Computed values

When a Zn atom (bonded to 4 O at 1.91 to 2.02 Å) in amorphous InGaZnO4 quenched at 3 K/ps (defect-free, melt-quenched sample 2) is calculated with r2SCAN (remark: such values missed their lab check; a learned potential made the glass), the ⁶⁷Zn NMR quadrupolar coupling parameter C_Q is -19.5 MHz and the asymmetry parameter of the nuclear quadrupole interaction is 0.59.